triclinic VTa2F12 (P-1); r2SCAN+U+rVV10; average QTAIM charge of Ta 3.28 e; average QTAIM charge of V 1.69 e; average QTAIM charge of F -0.69 e
tetragonal CuSrAs2 (I4/mmm); r²SCAN; average QTAIM charge of Sr 1.41 e; average QTAIM charge of Cu 0.19 e; average QTAIM charge of As -0.80 e
tetragonal Pt14CrMo (P4/mmm); r²SCAN; average QTAIM charge of Mo 1.33 e; average QTAIM charge of Cr 1.22 e; average QTAIM charge of Pt -0.18 e
Sr3YAl8 (R3m); r²SCAN; average QTAIM charge of Sr 1.19 e; average QTAIM charge of Y 1.44 e; average QTAIM charge of Al -0.63 e
AuInSnS3 (Cmcm); r²SCAN; average QTAIM charge of Au 0.01 e; average QTAIM charge of In 1.44 e; average QTAIM charge of Sn 1.13 e; average QTAIM charge of S -0.86 e
tetragonal Al2Pd3Nb (P4/mmm); r²SCAN; average QTAIM charge of Nb 0.93 e; average QTAIM charge of Pd -1.56 e; average QTAIM charge of Al 1.88 e
tetragonal OsTl2Cl6 (I4/mmm); r2SCAN+rVV10; average QTAIM charge of Tl 0.80 e; average QTAIM charge of Os 1.51 e; average QTAIM charge of Cl -0.52 e
Mg5Pt6Sb (Immm); r²SCAN; average QTAIM charge of Mg 1.63 e; average QTAIM charge of Pt -1.44 e; average QTAIM charge of Sb 0.48 e